Task: estimate the r²SCAN result for Na2Ga2O(BO3)2 in P-31c.
Answer: theoretical VBM–CBM gap 4.33 eV

Q: What does r2SCAN+rVV10 give for BaAgC8 in P6mm?
A: The magnetic moment per atom is 0.00 μB per atom.

Q: What does RPBE give for the (0001) face of Bi$_{3}$Sb$_{2}$S$_{2}$ in R$\bar{3}$m?
A: The adsorption energy of COOH calculated with the RPBE functional is 0.06 eV.

Q: What does HSE06 give for MgNiAl$_{6}$V$_{6}$O$_{24}$(AsO$_{4}$)$_{2}$ in R3?
A: The bandgap calculated with spin–orbit coupling (SOC) is 2.13 eV.